Computed values

Compound & System & Method & Result \\
\hline
gaseous LuI3 & name: lutetium triiodide & ωB97X-D3(BJ) & Lu Hirshfeld charge 0.63 e; Hirshfeld charge on each I atom -0.21 e \\
gaseous LuO & name: lutetium monoxide & ωB97X-D3(BJ) & Lu Hirshfeld charge 0.63 e; O Hirshfeld charge -0.63 e; integrated spin density on the Lu atom (Hirshfeld partitioning) 0.99; integrated spin density on the O atom (Hirshfeld partitioning) 0.01 \\